Simulation summary

Within r2SCAN, of the electrons alone, at long wavelengths, rhombohedral Pb2SeI2 (R-3m, #166) is found to have a birefringence of 0.466 and a refractive index of 2.841.

rhombohedral Rb2MgGeCl6 (R-3, #148) was studied in r2SCAN, of the electrons alone, at long wavelengths, where its birefringence equals 0.007 and its refractive index equals 1.803.

Within r2SCAN, of the electrons alone, at long wavelengths, SbTeBr (Pnma) is found to have a birefringence of 0.842 and a refractive index of 3.071.

Rb2B2Se7 (C2/c) was studied in r2SCAN, of the electrons alone, at long wavelengths, where its birefringence equals 0.600 and its refractive index equals 2.176.

BaHgO2 (P-6m2) was studied in HSE06, of the electrons alone, at long wavelengths, where its birefringence equals 0.310 and its refractive index equals 1.833.

rhombohedral cadmium hexafluorozirconate (CdZrF6) (R-3, #148) was studied in r2SCAN, of the electrons alone, at long wavelengths, where its birefringence equals 0.029 and its refractive index equals 1.520.

triclinic PdTeIBr (P-1, #2) was studied in r2SCAN, of the electrons alone, at long wavelengths, where its birefringence equals 1.222 and its refractive index equals 3.626.

Within HSE06, of the electrons alone, at long wavelengths, monoclinic magnesium iodate (Mg(IO3)2) (P21, #4) is found to have a birefringence of 0.103 and a refractive index of 1.767.

orthorhombic AgAlI4 (Cmcm, #63) was studied in r2SCAN, of the electrons alone, at long wavelengths, where its birefringence equals 0.075 and its refractive index equals 2.114.

Within r2SCAN, of the electrons alone, orthorhombic Ba2PbI6 (Immm, #71) is found to have a birefringence of 0.028 and a refractive index of 2.113.

Within r2SCAN, of the electrons alone, at long wavelengths, orthorhombic rubidium tribromide (RbBr3) (Cmcm, #63) is found to have a birefringence of 0.640 and a refractive index of 1.987.

monoclinic barium azide (Ba(N3)2) (P21/m, #11) was studied in HSE06, of the electrons alone, at long wavelengths, where its birefringence equals 0.308 and its refractive index equals 1.685.